Computed values

1. PtAuIn₂Ge₂ [R3̄m], +1.6% uniaxial deformation along [112̄0]: SevenNet-l3i5 (machine-learned potential) energy relative to the unstrained cell 0.599 meV/atom, uniaxial stress, positive in tension 0.531 GPa
2. H2ZnSO5 [P-1], -1.2% biaxial strain in the (100) plane: DFT (r2SCAN) hole mass (harmonic mean over directions) 1.788 m_e, energy relative to the unstrained cell 1.652 meV/atom, mean in-plane stress, positive in tension -1.858 GPa
3. MoReTe₄ [Cm]: DFT (PBE) (remark: doubtful: it includes the strain energy of another functional's geometry) energy of formation 0.02 eV/atom
4. YScAlN₃ [P3m1]: SevenNet-l3i5 (machine-learned potential) lowest optical phonon at the zone centre (negative if imaginary) 139.6 cm⁻¹